{"formula": "O8 Si3 Ti1", "sg": "P3m1, no. 156", "xc": "r2SCAN meta-GGA", "calculated E_g^dir [eV]": 4.830}
{"formula": "YPtBi", "sg": "F-43m", "case": "-1.5% biaxial strain in the (111) plane", "xc": "DFT-LDA", "E(ε) − E(0) [meV atom⁻¹]": 6.455, "⟨σ_∥⟩ (tension positive) [GPa]": -2.963}
{"formula": "C1 Hf7 N6", "sg": "R-3m, no. 166", "case": "+2% (0001) biaxial strain, out-of-plane dimension fixed", "xc": "r2SCAN meta-GGA", "density of states within about 0.4 eV of the Fermi energy [states/eV per atom]": 0.287, "E(ε) − E(0) [meV atom⁻¹]": 17.89, "⟨σ_∥⟩ (tension positive) [GPa]": 12.08}
{"formula": "brookite TiO2", "sg": "Pbca", "case": "-1.5% biaxial strain in the (100) plane", "xc": "SevenNet-0 (machine-learned potential)", "E(ε) − E(0) [meV atom⁻¹]": 3.668, "⟨σ_∥⟩ (tension positive) [GPa]": -3.592}
{"formula": "Co1 V2", "sg": "Fm-3m, no. 225", "xc": "DFT (PBEsol)", "volumetric mass density [g/cm3]": 6.450, "mean nearest-neighbour distance [Å]": 2.378, "cell parameter a [Å]": 5.492, "mean V-site bond distance (CN = 4) [Å]": 2.378}
{"formula": "Al2 Cu1 Rh1", "sg": "P4/mmm, no. 123", "xc": "PET-OMat-S (machine-learned potential)", "bulk modulus [GPa]": 147}
{"formula": "Ge1 Si3", "sg": "R3m, no. 160", "xc": "GFN1-xTB (tight binding)", "V/N [Å3/atom]": 23}
{"formula": "Ta3AlC2", "sg": "P63/mmc", "case": "+1% biaxial strain in the (0001) plane", "xc": "DFT (PBEsol)", "calculated band gap [eV]": 0.0}
{"formula": "Mo1 N2 W1", "sg": "Pmm2, no. 25", "case": "+6.75% shear deformation between [010] and [100]", "xc": "DFT (PBEsol)", "mean nearest-neighbour distance [Å]": 2.115, "shortest W nearest-neighbour distance [Å]": 2.114, "longest W–neighbour distance in the first coordination sphere [Å]": 2.240}
{"formula": "Bi1 S3 Sb1", "case": "2D sheet", "xc": "WC", "VBM depth below vacuum [eV]": 6.0}
{"formula": "Br3 O1 Pa1", "sg": "C2/m, no. 12", "xc": "HSE06 hybrid DFT", "calculated E_g^dir [eV]": 3.145}
{"formula": "C7 Ta6 Zr1", "sg": "R-3m, no. 166", "case": "under uniaxial strain of -1% in the [0001] direction", "xc": "DFT (PBEsol)", "cell parameter a [Å]": 3.168, "unit-cell parameter c [Å]": 53.67, "volumetric mass density [g/cm3]": 13.47, "mean nearest-neighbour distance [Å]": 2.223, "shortest C nearest-neighbour distance [Å]": 2.213, "longest C–neighbour distance in the first coordination sphere [Å]": 2.296}
{"formula": "Cu4 Li1 Y1", "sg": "F-43m, no. 216", "case": "-2.25% strain along the [110] axis, no transverse cell relaxation", "xc": "DFT (PBEsol)", "mean nearest-neighbour distance [Å]": 2.583, "shortest Cu nearest-neighbour distance [Å]": 2.412, "longest Cu–neighbour distance in the first coordination sphere [Å]": 2.528}
{"formula": "rhombohedral BaTiO3", "sg": "R3m, no. 160", "xc": "DFT (PBEsol)", "remark": "doubtful", "m_h* (harmonic average over directions) [m₀]": 1.146}
{"formula": "Cu1 In2 P1 S2", "sg": "I-4m2, no. 119", "xc": "PET-MAD-S 1.6 (machine-learned potential)", "bulk modulus [GPa]": 68}
{"formula": "La1 O3 Sc1", "sg": "P21/m, no. 11", "xc": "DFT (PBEsol)", "mean Sc-site bond distance (CN = 7) [Å]": 2.358}
{"formula": "Al2PAs", "sg": "R3m", "xc": "DFT (PBEsol)", "remark": "without LO-TO splitting", "ω_max(Γ) [cm^-1]": 414}
{"formula": "S3 Se1 Ta1 W1", "sg": "P3m1, no. 156", "xc": "DFT-LDA", "density of states within about 0.2 eV of the Fermi energy [states/eV per atom]": 0.414}
{"formula": "Ag6AlBi", "sg": "Pmm2", "xc": "MACE-MPA-0 (machine-learned potential)", "V/N [Å3/atom]": 19}
{"formula": "Ge3 Ni4 Pt1", "sg": "Pm, no. 6", "xc": "PET-OMat-S (machine-learned potential)", "V/N [Å3/atom]": 13}
{"formula": "YCr9Si2", "sg": "I41/amd", "xc": "DFT (PBE)", "cell parameter a [Å]": 10.07, "unit-cell parameter c [Å]": 6.286}
{"formula": "NbO2", "sg": "Pbca", "case": "-2% biaxial strain in the (001) plane", "xc": "DFT (PBE)", "density of states within about 0.4 eV of the Fermi energy [states/eV per atom]": 0.536, "E(ε) − E(0) [meV atom⁻¹]": 12.76, "⟨σ_∥⟩ (tension positive) [GPa]": -9.129}
{"formula": "Hf1 O6 Pb2 Ti1", "sg": "P4mm, no. 99", "xc": "B3LYP", "calculated E_g^dir [eV]": 4.365}
{"formula": "zinc-blende SiGe", "sg": "F-43m", "xc": "DFT (PBEsol)", "Voigt–Reuss–Hill shear modulus [GPa]": 57.34, "polycrystalline Young's modulus (Hill) [GPa]": 139.5, "total energy per atom referenced to the wurtzite (B4) structure [meV atom⁻¹]": -11.98, "Poisson's ratio (Hill)": 0.217, "empirically estimated Vickers hardness [GPa]": 8.658}